* substitutional Mo at the Σ5(210)[001] symmetric tilt grain boundary in fcc Cu, one Mo atom per 0.14 nm² of boundary, pulled along its normal at 0 K with the lateral lattice held, 30-site bicrystal 3.6 Å across at its narrowest with boundaries 12 Å apart: RPBE (remark: not checked against measurements) change in peak tensile stress relative to the pristine grain boundary 12.7 %